DFT results

crystal	symmetry	method	average interband ε₂ between 800 and 2500 nm
As4 Sc2 Y1 Zr1	P2/m	r2SCAN	7.1